Simulation summary

r²SCAN gives CdZn4S2Te3 in R3m (+1.6% biaxial strain in the (10-10) plane) a lowest optical phonon at the zone centre (negative if imaginary) of 28.86 cm⁻¹. r²SCAN predicts that CsZnBiBr6 in P312 has a lowest optical phonon at the zone centre (negative if imaginary) of 25.85 cm⁻¹, a mean electronic relative permittivity of 3.298, a long-wavelength refractive index (mean over directions) of 1.816 and a birefringence (extraordinary less ordinary index) of -0.235. rVV10 predicts that CaMgVI6 in P312 (+2% biaxial (0001) strain at constant perpendicular cell length) has a lowest optical phonon at the zone centre (negative if imaginary) of 42.30 cm⁻¹. HSEsol gives La3Ga2 in I4/mmm (biaxially strained by +3% in the (001) plane) a lowest optical phonon at the zone centre (negative if imaginary) of 38.31 cm⁻¹. PBEsol predicts that MgNiP in P-6m2 has a lowest optical phonon at the zone centre (negative if imaginary) of 203.5 cm⁻¹, a resistivity from phonons at 300 K (in the basal plane) of 8.748 μΩ cm, a resistivity from phonons at 300 K (along c) of 20.29 μΩ cm, an electron-phonon coupling constant λ of 0.365 and an electrons' mean free path at 300 K of 9.355 nm. Stillinger-Weber (force field) predicts that Zn5STe4 in R3m ([11-20]–[0001] shear strain: +1.12%) has a lowest optical phonon at the zone centre (negative if imaginary) of 36.71 cm⁻¹. PBEsol gives Ta3Pt in Pm-3n a lowest optical phonon at the zone centre (negative if imaginary) of 64.89 cm⁻¹. PBEsol predicts that Sr2NiCu in R3m has a lowest optical phonon at the zone centre (negative if imaginary) of 75.06 cm⁻¹, a resistivity from phonons at 300 K (in the basal plane) of 11.65 μΩ cm, a resistivity from phonons at 300 K (along c) of 13.05 μΩ cm, an electron-phonon coupling constant λ of 0.157 and an electrons' mean free path at 300 K of 14.50 nm. r²SCAN predicts that BiSO in I4/mmm has a lowest optical phonon at the zone centre (negative if imaginary) of 57.11 cm⁻¹. HSE06 gives LaY2NC2 in P-3m1 (+1% biaxial strain in the (0001) plane) a lowest optical phonon at the zone centre (negative if imaginary) of 98.76 cm⁻¹. r²SCAN gives ZnGa2ZrN4 in I-4 a lowest optical phonon at the zone centre (negative if imaginary) of 169.7 cm⁻¹. optPBE-vdW predicts that TaAu3Al2 in P4/mmm has a lowest optical phonon at the zone centre (negative if imaginary) of 23.71 cm⁻¹. PBEsol predicts that K2Na2OSe in P4mm (+1.6% biaxial strain in the (100) plane) has a lowest optical phonon at the zone centre (negative if imaginary) of -54.99 cm⁻¹, a mean electronic relative permittivity of 3.833 and a long-wavelength refractive index (mean over directions) of 1.958. PBEsol gives ZrTaAlC in P63mc a lowest optical phonon at the zone centre (negative if imaginary) of 64.92 cm⁻¹, a resistivity from phonons at 300 K (in the basal plane) of 16.26 μΩ cm, a resistivity from phonons at 300 K (along c) of 18.34 μΩ cm, an electron-phonon coupling constant λ of 0.227 and an electrons' mean free path at 300 K of 12.01 nm. PBEsol predicts that Ba2ZrSnO6 in Fm-3m has a lowest optical phonon at the zone centre (negative if imaginary) of 35.08 cm⁻¹. LDA predicts that SrCd5 in P6/mmm has a lowest optical phonon at the zone centre (negative if imaginary) of 30.71 cm⁻¹.